Computed values

Crystal, Case, Theory, Remark, Result
amorphous SiO2 surface with 1.4 free OH/nm², "etch step (*O)3Si(OH) + HCl(g) → (*O)2SiCl(OH) + *OH (HCl breaking the Si-O back bond), reaction site: Si, initial bonds to O: 1.62, 1.63, 1.65 and 1.66 Å, bond broken: 1.66 Å, cell area: 1.45 nm²", r2SCAN+rVV10, "not checked against measurements; one patch of a glass that a learned potential made; one site of one small amorphous model; the surface is metastable, as it has a lower form", adsorption energy before reaction (negative if bound) -0.39 eV; reaction energy (from the separated reactants to the product) -1.45 eV
"vacancy-compensated Er-doped Pca2₁ Hf0.5Zr0.5O2, Er on 6.25% of cation sites and vacancies on 1.56% of O sites", "(111)-oriented film at -2% epitaxial strain, biaxial, one Hf15Zr15Er2O63 special quasirandom structure, uniform switching through the t-phase", LDA, not checked against measurements, "switching barrier 37.7 meV per formula unit; energy of the reversed state relative to the start, with the dopants left in place 15.8 meV per formula unit; spontaneous polarization (half the charge switched along c) 54.2 μC/cm²"
amorphous In-Ga-Zn-O (In:Ga:Zn = 1:4:1), "Ga atom (bonded to 5 O; 3.13 Å from the defect) at an O vacancy (charge +2; the missing O was bonded to 1 In, 1 Ga and 1 Zn; nearest metals Ga at 2.0 Å, Zn at 2.3 Å, In at 2.8 Å, Ga at 3.1 Å and Zn at 3.1 Å)", HSE06 on r2SCAN geometries, such values missed their lab check; a learned potential made the glass; includes a lasting rearrangement of the glass, quadrupole coupling C_Q of ⁷¹Ga 16.8 MHz
amorphous In-Zn oxide (In:Zn = 5:1), "O atom (neighbours Zn at 1.92 Å (which has 4 O), In at 2.04 Å (4 O), In at 2.07 Å (5 O)), defect-free, quenched sample 4, 1 eV broadening, energy scale calibrated to ZnO's measured peak", r2SCAN with a full core hole, not checked against measurements; a learned potential made the glass, peak cross-section of the O K-edge absorption (1st of 4 peaks) 1.05 Mb; peak cross-section of the O K-edge absorption (2nd of 4 peaks) 0.61 Mb; peak cross-section of the O K-edge absorption (3rd of 4 peaks) 0.60 Mb; peak cross-section of the O K-edge absorption (4th of 4 peaks) 0.46 Mb
amorphous In-Ga-Zn oxide (In:Ga:Zn = 3:1:2), "O atom (neighbours Ga at 1.88 Å (which has 4 O), In at 2.08 Å (5 O), Zn at 2.16 Å (4 O), In at 2.28 Å (6 O); 2.06 Å from the defect) at an O vacancy (charge +2; the missing O was bonded to 1 In, 1 Ga and 1 Zn; nearest metals Zn at 1.8 Å, Ga at 2.0 Å, In at 2.6 Å, In at 3.3 Å and In at 3.4 Å)", r²SCAN, "not checked against measurements; a learned potential made the glass; the structure isn't a minimum in HSE06; without the cell's charged background, about 0.2 eV higher per unit of positive charge; with the core hole its sign may differ", initial-state O 1s binding-energy shift (relative to its element's mean in the defect-free film) 0.49 eV; initial-state O 1s binding-energy shift (relative to the same atom without the defect) 0.67 eV
amorphous SiOCN with 11 at.% H (Si40O40N18C10H14 model), "one Ne atom, at one cell's bottleneck, in a ring of 8 Si, 2 C, 1 N and 5 O atoms, centred 2.07 Å from the nearest atom of the undisturbed glass, closest contact Ne to H 2.28 Å, at the transition state", r2SCAN+rVV10, the glass is a bond-switching model, harmonic wavenumber of the guest with the glass held still (highest mode) 250 cm-1; harmonic wavenumber of the guest with the glass held still (2nd highest mode) 110 cm-1
a Si vacancy near the interface of SiO2 on the polar faces of 4H-SiC (model 3), "0.6 Å into the 4H-SiC from interface 1, the Si face, (0001), of 4H-SiC against SiO2, at a site bonded to 3 C + 1 O", HSE06, one site in one model; one charge is only metastable; includes a wider rearrangement of the stack; this method missed its lab check, vertical level above valence band of 4H-SiC (charge -4 to -3) 3.17 eV; relaxation energy after the vertical transition (charge -4 to -3) 0.44 eV; mass-weighted displacement ΔQ between the charge states (-3/-4) 1.1 amu^½ Å
"GaN(10-10), with one OH on each top Ga and one H on each top N", "band of the symmetric Ga-N stretch of NH bonded to three Ga (7 modes per cell), 1.0 nm² cell", PBEsol, "less sure, as it couples to atoms that were held", harmonic wavenumber (intensity-weighted mean) 488 cm-1
an isolated pair of neutral Os and Hg atoms, "lowest electronic state found, relative to the separate atoms", scalar-relativistic CCSD(T), not checked against measurements, interaction energy (0.45 Å apart) 7975.0 eV; interaction energy (1 Å apart) 342.6 eV; interaction energy (1.1 Å apart) 216.7 eV
an O vacancy with added H near the interface of amorphous ZrO2 on amorphous Al2O3, 0.6 Å into the amorphous ZrO2 from interface 1, r²SCAN, one site in one model; not checked against measurements, binding energy (positive if bound) relative to interstitial H 5.8 Å into the amorphous ZrO2 (Fermi level at the CBM of amorphous ZrO2) 0.04 eV
electron-induced dipolar dissociation of gaseous TiCl3(NCO) into Cl⁻ and TiCl2(NCO)⁺, -, CCSD(T)//ωB97X-D3(BJ), not checked against measurements; some of this molecule's thresholds have a large triples correction, thermochemical threshold energy at 0 K 9.07 eV
α-PbO2-structured TiO2 with 1 Ti replaced by Ga and 1 O replaced by Cl in a cell of 16 formula units, "minimum-energy configuration among those examined, symmetry P1, at zero applied stress", HSE06 on r2SCAN+rVV10 geometries, not checked against measurements; the α-PbO2-type cell's phonons weren't tested, calculated band gap 4.13 eV
gas-phase dissociative electron attachment e⁻ + Co(EtCp)H → CoH + EtCp⁻, -, CCSD(T)//ωB97X-D3(BJ), not checked against measurements; spin-contaminated, thermochemical threshold energy at 0 K 1.92 eV
the reaction SiCl4* → SiCl3* + Cl* on Si-terminated tetragonal MoSi2(112) precovered with 14.5 F per nm², 1.24 nm² cell, RPBE//rev-vdW-DF2, the layer has a lower arrangement that the search missed; the saddle has no imaginary mode on a rigid slab; the surface itself rearranges; may include a further rebuilding of the surface; the saddle is mainly another motion than the bond's breaking, "energy of the transition state relative to the gas-phase reactant 4.41 eV; energy of the transition state less that on the clean surface, both relative to the gas 3.05 eV"
free-standing (110) slab of tetragonal (P42/nmc) ZrO2 with 6 cation layers, "hkl in the 3.6 × 3.6 × 5.2 Å cell setting, NH-for-O substitution at 2 per 26 Å² on each face", r2SCAN+rVV10, not checked against measurements; the bare film is only metastable; it may have no barrier to the lower form; sensitive to the arrangement of H; only metastable, "change in ionisation energy from the bare film (from the bulk band edge, mean of both faces) -1.90 eV"
4H-SiC, "Ga_Si, 4H polytype, charge 0, spin 1/2, on the hexagonal site of Si, about C1 symmetry, nucleus: C with 4 Si at 1.89 to 1.90 Å, 6.27 Å from the atom with the most spin", HSE06, -, isotropic ¹³C hyperfine coupling a 5.92 MHz; axial ¹³C hyperfine coupling b (A∥ = a + 2b) 7.53 MHz; net spin on the atom (in its Voronoi cell) 0.066 electrons; net s spin on the atom (in its PAW sphere) 0.002 electrons; net p spin on the atom (in its PAW sphere) 0.042 electrons